According to r²SCAN, AuPd14Mg (Amm2) has a formation energy per atom of -0.1 eV atom⁻¹.

According to r²SCAN, IrRuMnTi (F-43m) has a formation energy per atom of -0.6 eV atom⁻¹.

At the r²SCAN level, Rh2NiTi3 (P4/mmm) shows a formation energy per atom of -0.6 eV atom⁻¹.

According to r²SCAN+U, GaFe2O4 (C2/c) has a formation energy per atom of -1.8 eV atom⁻¹.

According to r²SCAN, tetragonal KN3 (I4/mcm) has a formation energy per atom of -0.2 eV atom⁻¹. In experiments on KN3 (I4/mcm), the formation enthalpy is -0.33 kcal/mol.

According to r²SCAN+rVV10, Bi2In2Ba2P (C2/m) has a formation energy per atom of -0.7 eV atom⁻¹.

According to r²SCAN, AlAgMg6Ba2 (R-3m) has a formation energy per atom of -0.1 eV atom⁻¹.

At the r²SCAN+rVV10 level, CrBeNaTe3 (Cmcm) shows a formation energy per atom of -0.6 eV atom⁻¹.

According to r²SCAN, TiWGe (Pnma) has a formation energy per atom of -0.4 eV atom⁻¹.

According to r²SCAN, PuLi8S6 (R-3) has a formation energy per atom of -1.6 eV atom⁻¹.

At the r²SCAN+U level, V3Li2SbO8 (R-3m) shows a formation energy per atom of -2.3 eV atom⁻¹.

According to r²SCAN, Rh3Mg (I4/mmm) has a formation energy per atom of -0.2 eV atom⁻¹.

At the r²SCAN level, CrCoP2 (Pmc21) shows a formation energy per atom of -0.5 eV atom⁻¹.

At the r²SCAN+U level, CuMo3O10·H2O (Pnma) shows a formation energy per atom of -1.6 eV atom⁻¹.

According to r²SCAN, PtTl2Rb2O6 (C2/m) has a formation energy per atom of -1.1 eV atom⁻¹.

At the r²SCAN level, Al2Sr2Ge3 (C2/m) shows a formation energy per atom of -0.5 eV atom⁻¹.

At the r²SCAN+U level, InMnF3 (Pm-3m) shows a formation energy per atom of -2.5 eV atom⁻¹.

At the r²SCAN level, InRhNbLi (F-43m) shows a formation energy per atom of -0.4 eV atom⁻¹.

At the r²SCAN level, α-AlF3 shows a formation energy per atom of -3.9 eV atom⁻¹. Experiment gives AlF3 (R-3c) a formation enthalpy of -1504 kJ/mol, or -3.897 eV/atom (298 K).

At the r²SCAN level, Rh2Y2La (Cmcm) shows a formation energy per atom of -0.7 eV atom⁻¹.

At the r²SCAN level, Al7Cu5Sr (Imm2) shows a formation energy per atom of -0.3 eV atom⁻¹.

According to r²SCAN, Ga2Au2Sb (P63/mmc) has a formation energy per atom of -0.1 eV atom⁻¹.

At the r²SCAN level, BaK2GeO4 (I-4) shows a formation energy per atom of -2.1 eV atom⁻¹.

At the r²SCAN level, Mg3RhIn (C2/m) shows a formation energy per atom of -0.3 eV atom⁻¹.